wurtzite AlN, germanium replacing aluminum neighboring oxygen replacing nitrogen, charge -1, spin 1/2, about C1 symmetry, nucleus: Al with 1 O at 1.84 Å and 3 N at 1.90 to 1.96 Å, 2.77 Å from the atom with the most spin by PBEsol on HSE06 geometries (remark: this charge is never the stable one; the sign means little, as η is near 1) → quadrupole coupling eQVzz/h of ²⁷Al -3.41 MHz